Computed values

crystal & space group & system & method & remark & result \\
\hline
Mn2SbTi & Fm-3m & neutral Mn-site vacancy (V_Mn), 32 atoms per supercell & BEEF-vdW & doubtful & N(E) within ~0.4 eV of EF 0.798 states/eV per atom; spin polarization ratio near the Fermi energy -33.82 %; total magnetization of the cell 34.01 μ_B; largest local spin magnetic moment μ_spin 3.052 μ_B \\
full-Heusler HfNi2Sn & Fm-3m & substitutional Sc on the Hf site (Sc_Hf), substitution level 1/8 & r²SCAN+SOC & - & N(E) within ~0.4 eV of EF 0.512 states/eV per atom \\
Ba2Ag2NiO2Se2 & I4/mmm & Sb substituting for Se, 1 in 8 & r2SCAN & doubtful & N(E) within ~0.4 eV of EF 0.254 states/eV per atom; spin polarization ratio near the Fermi energy -33.42 % \\
Cu3SbSe4 & P-43m & substitutional I on the Se site (I_Se), substitution level 1/16 & vdW-DF-cx & - & N(E) within ~0.4 eV of EF 0.449 states/eV per atom \\
YPt4Ga2Al & R-3m & - & LDA & - & N(E) within ~0.4 eV of EF 0.293 states/eV per atom \\
Ag8In2Sn & C2/m & - & HSE06 & - & N(E) within ~0.4 eV of EF 0.239 states/eV per atom \\
Ge3Sn4 & P1 & neutral Ge-site vacancy (V_Ge) (site 6 of 6), 28 atoms per supercell & vdW-DF2 & - & N(E) within ~0.4 eV of EF 0.316 states/eV per atom \\
Mo2TaW2 & R-3m & substitutional vanadium on the W site, substitution level 1/14 & r²SCAN+D3(BJ)-ATM & - & N(E) within ~0.4 eV of EF 0.427 states/eV per atom \\
Al3Cu4GaY2 & C222 & substitutional Ge on the Al site (Ge_Al) (4-fold site), substitution level 1/9 & r2SCAN & - & N(E) within ~0.4 eV of EF 0.434 states/eV per atom \\
Ir3Sc5 & P6_3/mcm & neutral Sc-site vacancy (V_Sc) (8-fold site), 32 atoms per supercell & TM & - & N(E) within ~0.4 eV of EF 0.727 states/eV per atom \\
C4Hf4NZr & R3m & - & HSE06 & - & N(E) within ~0.4 eV of EF 0.116 states/eV per atom \\
AlCHf3 & Cmcm & - & r2SCAN & - & N(E) within ~0.4 eV of EF 0.498 states/eV per atom \\
Al3Pt2 & P-3m1 & substitutional Pb on the Al site (Pb_Al) (11-fold site), substitution level 1/27 & r2SCAN & - & N(E) within ~0.4 eV of EF 0.173 states/eV per atom \\
Al9Co2Y3 & C2/m & neutral Co-on-Y antisite (Co_Y) (17-fold site), 28 atoms per supercell & LDA & - & N(E) within ~0.4 eV of EF 0.584 states/eV per atom \\
Ca2Cu2Mg & P-3m1 & neutral interstitial N atom (N_i), 30 atoms per supercell & v2-sregTM & - & N(E) within ~0.4 eV of EF 0.580 states/eV per atom \\
ClN2Sr2 & C2/c & - & PBEsol & - & N(E) within ~0.4 eV of EF 0.376 states/eV per atom \\
trivanadium tetrasulfide (V3S4) & P6_3/m & substitutional Ti on the vanadium site (Ti_V), substitution level 1/12 & HSE06 & - & N(E) within ~0.4 eV of EF 0.212 states/eV per atom \\
PPt3Sr & C2/m & neutral interstitial Ar atom (Ar_i), 30 atoms per supercell & SCAN+rVV10 & - & N(E) within ~0.4 eV of EF 0.314 states/eV per atom \\
LaMg2 & P6_3/mmc & substitutional Al on the Mg site (Al_Mg) (site 1 of 2), substitution level 1/24 & HSE06 & - & N(E) within ~0.4 eV of EF 0.809 states/eV per atom \\
C5Ta3Zr2 & C2/m & substitutional N on the C site (N_C) (site 3 of 3), substitution level 1/15 & PBEsol & - & N(E) within ~0.4 eV of EF 0.262 states/eV per atom \\
CuInPt2 & I4/mmm & neutral In-site vacancy (V_In), 32 atoms per supercell & PBEsol & - & N(E) within ~0.4 eV of EF 0.356 states/eV per atom \\
silver (Ag) & - & Nb on a lattice site (Nb_Ag), substitution level 1/27 & HSEsol & doubtful & N(E) within ~0.4 eV of EF 0.366 states/eV per atom \\
rhombohedral perovskite CuLaO3 & - & substitutional Nb on the La site (Nb_La), substitution level 1/8 & PBEsol & - & N(E) within ~0.4 eV of EF 0.298 states/eV per atom \\
CuPt9Zn2 & P4/mmm & - & PBEsol & - & N(E) within ~0.4 eV of EF 0.769 states/eV per atom; Hill-averaged shear modulus GH 81.71 GPa; E_Hill 221.1 GPa; stiffness matrix element C11 324.7 GPa; stiffness matrix element C12 212.1 GPa; stiffness matrix element C13 214.4 GPa \\
CoGe2Zr2 & C2/m & substitutional Hf on the Zr site (Hf_Zr) (15-fold site), 8.33% Hf doping & PBEsol & doubtful: the cells may differ in a second way, such as a distortion that only some of them made, so their differences needn't come from the stated change & N(E) within ~0.4 eV of EF 0.664 states/eV per atom \\
Ba3Ga4Si2 & C2/m & neutral Si interstitial, 27-atom cell & PBEsol & - & N(E) within ~0.4 eV of EF 0.454 states/eV per atom \\
Au5InMn & P4/mmm & - & WC & - & N(E) within ~0.4 eV of EF 0.447 states/eV per atom; spin polarization ratio near the Fermi energy -26.34 %; largest local spin magnetic moment μ_spin 4.017 μ_B \\
SnTa3 & Pm-3n & - & r2SCAN & - & N(E) within ~0.4 eV of EF 0.932 states/eV per atom \\
NbMo5PtAg & Pmm2 & - & PBEsol & - & N(E) within ~0.4 eV of EF 0.988 states/eV per atom \\
Mo2Ta3W3 & P-1 & neutral Mo-on-Ta antisite (Mo_Ta) (next to 2 Mo and 6 W), 32 atoms per supercell & PBEsol & - & N(E) within ~0.4 eV of EF 0.480 states/eV per atom \\
A15 GeMo3 & Pm-3n & substitutional Bi on the Mo site (Bi_Mo), substitution level 1/24 & r2SCAN & - & N(E) within ~0.4 eV of EF 0.519 states/eV per atom \\
CaCu4Ni & P-6m2 & - & r2SCAN & - & N(E) within ~0.4 eV of EF 0.354 states/eV per atom \\